First-principles data

compound & symmetry & case & method & result & measured \\
\hline
InAl$_{3}$BAs$_{5}$ & Cm & - & HSE06 hybrid DFT & calculated energy gap 1.39 eV & - \\
LaTlSeTe & R3m & - & AM05 & effective mass of electrons 0.91 mₑ & - \\
Ca$_{2}$LuPt$_{7}$P$_{3}$ & I$\bar{4}$m2 & - & vdW-DF-cx & D(E) averaged from about 0.4 eV below to about 0.4 eV above E$_{F}$ 0.313 states/eV per atom & - \\
face-centered cubic argon & - & (111) in-plane biaxial strain of +1.6%, no out-of-plane cell relaxation & GLLB-SC & effective mass of electrons 0.65 mₑ & unstrained Ar (solid, Fm-3m): electron mass 0.5 m_e (from Wannier series of Xe impurity, impurity exciton spectra) \\
ZrNiCuSi$_{2}$ & I$\bar{4}$m2 & - & HSE06 hybrid DFT & E$_{f}$ -0.72 eV atom⁻¹ & - \\
C10H14FeN4O12 & P-1 & at 4 GPa & rVV10 & net magnetic moment μ 0.10 Bohr magnetons per atom & - \\
SrCl2 & P63/mmc & - & DFT-LDA & E$_{f}$ -2.62 eV atom⁻¹ & SrCl2 (Fm-3m): formation enthalpy -828 kJ/mol (standard enthalpy, from Born-Haber cycle data) \\
Ni7Ga3 & C2/m & - & DFT (PBEsol) & compression modulus 200 GPa & - \\
Cs$_{2}$PdCdBr$_{6}$ & I4/mmm & - & HSE06 hybrid DFT & E$_{f}$ -1.28 eV atom⁻¹ & - \\
LiC2S2 & C2/m & - & DFT (PBEsol) & effective mass of electrons 0.53 mₑ & - \\
Fe9Se10 & P-1 & - & HSE06 hybrid DFT & calculated energy gap 0.00 eV & - \\
Ag$_{3}$In$_{5}$ & Pmmm & - & PET-MAD-S 1.6 (machine-learned potential) & lowest optical phonon frequency at Γ (imaginary shown as negative) 17.85 cm⁻¹ & - \\